First-principles data

Within DFT (PBEsol), Y-site Gd in Y2Pt3NiGe4 (space group C222, #21) (1-in-6 replacement) is found to have an average of the 16 shortest interatomic distances from the doping site of 3.239 angstrom and a volume change per atom of 0.643 %.

Sr-site K in SrMg6Ag2 (space group P4/mmm, #123) (1-in-4 replacement) was studied in DFT (r2SCAN), where its average of the 16 shortest interatomic distances from the doping site equals 3.657 angstrom and its volume change per atom equals 0.496 %.